According to DFT-r2SCAN, ordered ZrTiSb0.5As0.5 (I4mm, tetragonal) has a Drude plasma energy ħΩ_p of 3.22 eV, a vF,rms of 3.78 ×10⁵ m/s, a product of resistivity and mean free path of 18.6 ×10⁻¹⁶ Ω m², a plasma frequency along the direction where it is lowest of 1.88 eV, an ωp,max of 3.72 eV and a ρλ product along the best axis of 14.1 ×10⁻¹⁶ Ω m².
At the DFT-r2SCAN level, RuNiCaSi2 (I-4m2, tetragonal) shows an atomic volume of 15.9 Å3/atom.